| compound | case | theory | remark | energy of segregation from the film centre (negative if exothermic) [eV per Y] |
|---|---|---|---|---|
| a free-standing (-111) film of 6 cation layers cut from monoclinic (P21/c) ZrO2 | bare, doped with 1 Y for Zr and 1 interstitial H per 44 Å² cell, dopants in the outermost cation layer | PBEsol on r2SCAN+rVV10 geometries | the same calculation in r2SCAN+rVV10 missed its lab check | -1.444 |
| a free-standing (101) film of 6 cation layers cut from tetragonal (P42/nmc) Hf0.5Zr0.5O2 | indexed on a 3.6 × 3.6 × 5.2 Å cell, Hf and Zr in alternate planes, with 2 H2O taken up on each face, doped with 2 Y for Hf and 1 O vacancy per 45 Å² cell, dopants in the outermost cation layer at the face with the higher vacuum level before doping | LDA on r2SCAN+rVV10 geometries | the same calculation in r2SCAN+rVV10 missed its lab check | -0.250 |